DFT results

Task: estimate the DFT (PBEsol) result for HfNbC₂ [No. 166] (in the HfZrC₂ lattice).
Answer: average nearest-neighbor distance ⟨dNN⟩ 2.307 Å and mean distance d_avg of the 6 nearest atoms from the Nb site 2.295 Å

Q: What does DFT (PBEsol) give for LiBC [No. 194] (under uniaxial strain of +1% in the [1-100] direction, other dimensions fixed)?
A: The average nearest-neighbor distance ⟨dNN⟩ is 1.840 Å, the shortest B–X distance (X in the first shell) is 1.586 Å and the maximum distance from B to its first-shell neighbors is 1.596 Å.

Q: What does DFT (PBEsol) give for wurtzite GaN ((0001)-plane biaxial strain: -3%, cell clamped out of plane)?
A: The average nearest-neighbor distance ⟨dNN⟩ is 1.905 Å, the shortest Ga–X distance (X in the first shell) is 1.905 Å and the maximum distance from Ga to its first-shell neighbors is 1.922 Å.

Task: estimate the DFT (PBEsol) result for InSe [No. 225] (in the InTe lattice).
Answer: average nearest-neighbor distance ⟨dNN⟩ 3.079 Å and mean distance d_avg of the 6 nearest atoms from the Se site 3.079 Å

Task: estimate the DFT (PBEsol) result for TiAgNiAl [No. 99] (in the TiRuNiAl lattice).
Answer: average nearest-neighbor distance ⟨dNN⟩ 2.523 Å and mean distance d_avg of the 14 nearest atoms from the Ag site 2.788 Å

Task: estimate the DFT (PBEsol) result for TiTaGe₂ [No. 99] (in the TiMoGe₂ lattice).
Answer: average nearest-neighbor distance ⟨dNN⟩ 2.660 Å and mean distance d_avg of the 10 nearest atoms from the Ta site 2.720 Å

Q: What does r2SCAN meta-GGA give for TlMgBi [No. 129] (in the KMgBi lattice)?
A: The average nearest-neighbor distance ⟨dNN⟩ is 3.237 Å and the mean distance d_avg of the 9 nearest atoms from the Tl site is 3.735 Å.

Q: What does DFT (PBEsol) give for zincblende ZnS [No. 216] (shear strain of +2.25% between the [001] and [110] directions)?
A: The average nearest-neighbor distance ⟨dNN⟩ is 2.311 Å, the shortest S–X distance (X in the first shell) is 2.311 Å and the maximum distance from S to its first-shell neighbors is 2.323 Å.

Task: estimate the DFT (PBEsol) result for InAl₃P₄ [No. 160] (in the InAl₃As₄ lattice).
Answer: average nearest-neighbor distance ⟨dNN⟩ 2.468 Å and mean distance d_avg of the 4 nearest atoms from the P site 2.505 Å

Task: estimate the DFT (PBEsol) result for CsCl-type RuAl (shear strain of +3% between the [110] and [001] directions).
Answer: average nearest-neighbor distance ⟨dNN⟩ 2.541 Å, shortest Ru–X distance (X in the first shell) 2.541 Å and maximum distance from Ru to its first-shell neighbors 2.613 Å

Q: What does DFT (PBEsol) give for hexagonal Na₃P [No. 194] ((0001)-plane biaxial strain: +2%, cell clamped out of plane)?
A: The average nearest-neighbor distance ⟨dNN⟩ is 2.881 Å, the shortest Na–X distance (X in the first shell) is 2.876 Å and the maximum distance from Na to its first-shell neighbors is 3.260 Å.

Q: What does DFT (PBEsol) give for RhO₂ [No. 136] (in the IrO₂ lattice)?
A: The average nearest-neighbor distance ⟨dNN⟩ is 1.952 Å and the mean distance d_avg of the 6 nearest atoms from the Rh site is 1.976 Å.

Task: estimate the DFT (PBEsol) result for LaPt5 [P6/mmm] (on the lattice of LaZn5).
Answer: average nearest-neighbor distance ⟨dNN⟩ 2.688 Å and average Pt-site bond length (first coordination sphere) 2.631 Å

Task: estimate the DFT (PBEsol) result for NaBr [No. 225] (in the NaCl lattice).
Answer: average nearest-neighbor distance ⟨dNN⟩ 2.802 Å and mean distance d_avg of the 6 nearest atoms from the Br site 2.802 Å

Task: estimate the DFT (PBEsol) result for LaSi₂Ge₂ [No. 164] (in the LaAl₂Ge₂ lattice).
Answer: average nearest-neighbor distance ⟨dNN⟩ 2.639 Å and mean distance d_avg of the 4 nearest atoms from the Si site 2.512 Å

Task: estimate the DFT (PBEsol) result for Al₃PSb₂ [No. 44] (in the Ga₃PSb₂ lattice).
Answer: average nearest-neighbor distance ⟨dNN⟩ 2.456 Å and mean distance d_avg of the 4 nearest atoms from the Al site 2.552 Å

Q: What does DFT (PBEsol) give for TiRu2Al [Fm-3m] (on the lattice of TiNi2Al)?
A: The average nearest-neighbor distance ⟨dNN⟩ is 2.524 Å and the mean distance d_avg of the 8 nearest atoms from the Ru site is 2.524 Å.

Task: estimate the DFT (PBEsol) result for BaMg₂Sb₂ [No. 164] (in the BaMg₂Bi₂ lattice).
Answer: average nearest-neighbor distance ⟨dNN⟩ 3.052 Å and mean distance d_avg of the 4 nearest atoms from the Sb site 2.936 Å

Task: estimate the DFT (PBEsol) result for InAlPAs [No. 156] ((0001)-plane biaxial strain: +2.4%, cell clamped out of plane).
Answer: average nearest-neighbor distance ⟨dNN⟩ 2.468 Å, shortest As–X distance (X in the first shell) 2.531 Å and maximum distance from As to its first-shell neighbors 2.662 Å

Task: estimate the DFT (PBEsol) result for Li₃Ga₂ [No. 166] (shear strain of +5.4% between the [0001] and [11-20] directions).
Answer: average nearest-neighbor distance ⟨dNN⟩ 2.597 Å, shortest Li–X distance (X in the first shell) 2.590 Å and maximum distance from Li to its first-shell neighbors 3.216 Å

Q: What does DFT (PBEsol) give for TaHfC₂ [No. 123] (in the TaNbC₂ lattice)?
A: The average nearest-neighbor distance ⟨dNN⟩ is 2.222 Å and the mean distance d_avg of the 6 nearest atoms from the Hf site is 2.222 Å.

Task: estimate the DFT (PBEsol) result for ScPd₃ [No. 221] (in the YPd₃ lattice).
Answer: average nearest-neighbor distance ⟨dNN⟩ 2.869 Å and mean distance d_avg of the 12 nearest atoms from the Sc site 2.869 Å

Task: estimate the DFT (PBEsol) result for NaYSe₂ [No. 166] (in the NaInSe₂ lattice).
Answer: average nearest-neighbor distance ⟨dNN⟩ 2.847 Å and mean distance d_avg of the 6 nearest atoms from the Y site 2.814 Å

Q: What does DFT (PBEsol) give for TiRu₂ [No. 140] (in the TiSb₂ lattice)?
A: The average nearest-neighbor distance ⟨dNN⟩ is 2.772 Å and the mean distance d_avg of the 5 nearest atoms from the Ru site is 2.808 Å.

Q: What does DFT (PBEsol) give for SrZn₅ [No. 191] (in the SrAg₅ lattice)?
A: The average nearest-neighbor distance ⟨dNN⟩ is 2.877 Å and the average Zn-site bond length (first coordination sphere) is 2.806 Å.

Q: What does DFT (PBEsol) give for PtO₂ [No. 136] (in the SnO₂ lattice)?
A: The average nearest-neighbor distance ⟨dNN⟩ is 2.063 Å and the mean distance d_avg of the 6 nearest atoms from the Pt site is 2.070 Å.

Task: estimate the DFT (PBEsol) result for SrWO₄ [No. 88] (in the CaWO₄ lattice).
Answer: average nearest-neighbor distance ⟨dNN⟩ 1.900 Å and mean distance d_avg of the 8 nearest atoms from the Sr site 2.454 Å

Task: estimate the r2SCAN meta-GGA result for tetragonal LaC₂ ((001)-plane biaxial strain: +2.4%, cell clamped out of plane).
Answer: average nearest-neighbor distance ⟨dNN⟩ 1.739 Å, shortest C–X distance (X in the first shell) 1.287 Å and maximum distance from C to its first-shell neighbors 1.287 Å

Q: What does DFT (PBEsol) give for GaAlP₂ [No. 160] (in the InAlP₂ lattice)?
A: The average nearest-neighbor distance ⟨dNN⟩ is 2.454 Å and the mean distance d_avg of the 4 nearest atoms from the Ga site is 2.456 Å.

Q: What does DFT (PBEsol) give for TaNbC [P3m1] (on the lattice of TaNbN)?
A: The average nearest-neighbor distance ⟨dNN⟩ is 2.163 Å and the mean distance d_avg of the 6 nearest atoms from the C site is 2.164 Å.

Q: What does DFT (PBEsol) give for HfB2 [P6/mmm] (on the lattice of AlB2)?
A: The average nearest-neighbor distance ⟨dNN⟩ is 1.946 Å and the mean distance d_avg of the 12 nearest atoms from the Hf site is 2.377 Å.

Task: estimate the DFT (PBEsol) result for ScInN₂ [No. 166] (shear strain of +3.6% between the [0001] and [1-100] directions).
Answer: average nearest-neighbor distance ⟨dNN⟩ 2.229 Å, shortest In–X distance (X in the first shell) 2.265 Å and maximum distance from In to its first-shell neighbors 2.344 Å